r2SCAN gives Ni3B2 in Immm (+1% uniaxial strain along [001]) a DOS within ~0.2 eV of EF of 0.352 states/eV per atom, a strain energy per atom of 0.451 meV/atom and a uniaxial stress (+ tensile, − compressive) of 1.867 GPa.